Calculated properties

| formula | space group | case | method | remark | result |
|---|---|---|---|---|---|
| Mo2Zr Laves phase | - | - | r2SCAN meta-GGA | - | density of states within about 0.4 eV of the Fermi energy 0.548 states/eV per atom |
| trigonal Zn2CaSb2 | P-3m1 | Ag on the Ca site (Ag_Ca), on 1 of 6 sublattice sites | r2SCAN meta-GGA | - | density of states within about 0.4 eV of the Fermi energy 0.123 states/eV per atom |
| trigonal PtIrO4 | P-3m1 | Cl on the O site (Cl_O) (next to 3 Pt), biaxial ε_∥ = -1.6% on (0001), 6.25% Cl | PBE+D3(BJ) | - | density of states within about 0.4 eV of the Fermi energy 0.461 states/eV per atom |
| NiO | - | two-dimensional crystal | GGA-PBE | - | density of states within about 0.4 eV of the Fermi energy 0.851 states/eV per atom; spin polarization near the Fermi level -47.63 %; maximum atom-resolved spin moment 0.923 μ_B |
| orthorhombic Ni4CoSi10 | Immm | neutral vacant Si site (Va_Si) (next to 4 Ni), 30 atoms/cell | r2SCAN meta-GGA | - | density of states within about 0.4 eV of the Fermi energy 0.213 states/eV per atom |
| orthorhombic MoTi3Si4 | Pmmm | neutral vacant Ti site (Va_Ti) (site 3 of 3), biaxially strained by -1.5% in the (010) plane (ordered-cell indices), supercell of 32 atoms | GGA-PBEsol | - | density of states within about 0.4 eV of the Fermi energy 0.593 states/eV per atom |
| hcp Ag | P63/mmc | In substituting for Ag, 6.25% In | DFT-LDA | - | density of states within about 0.4 eV of the Fermi energy 0.275 states/eV per atom |
| TiSTe | - | two-dimensional crystal, with +3% equibiaxial strain applied in the sheet plane | GGA-PBE | - | density of states within about 0.4 eV of the Fermi energy 0.372 states/eV per atom |
| rhombohedral NbSSe | R3m | - | PBE+D3(BJ) | doubtful | density of states within about 0.4 eV of the Fermi energy 0.693 states/eV per atom |
| rhombohedral Ti2CN | R-3m | - | DFT-LDA | - | density of states within about 0.4 eV of the Fermi energy 0.308 states/eV per atom |
| Hf3Ge2 | P4/mbm | - | GGA-PBE | - | density of states within about 0.4 eV of the Fermi energy 0.630 states/eV per atom |
| tetragonal GaSb | I-4m2 | - | DFT-LDA | - | density of states within about 0.4 eV of the Fermi energy 0.418 states/eV per atom |
| HfSc5FeSb2 | Amm2 | - | SCAN | - | density of states within about 0.4 eV of the Fermi energy 0.912 states/eV per atom; excess enthalpy over a mechanical mixture of P-62m Sc6FeSb2 and P-62m Hf6FeSb2 37.71 meV atom⁻¹ |
| MoRh | R-3m | under -1% of biaxial strain in the (0001) plane ({111} on the underlying cubic axes) | PBEsol+D3(BJ)-ATM | - | density of states within about 0.4 eV of the Fermi energy 0.931 states/eV per atom |
| SrSn3 | Pm-3m | - | WC | doubtful | density of states within about 0.4 eV of the Fermi energy 0.454 states/eV per atom |
| triclinic Al5Mo | P-1 | Cd on the Al site (Cd_Al) (next to 9 Al and 3 Mo), on 1 of 30 sublattice sites | GGA-PBE | - | density of states within about 0.4 eV of the Fermi energy 0.226 states/eV per atom |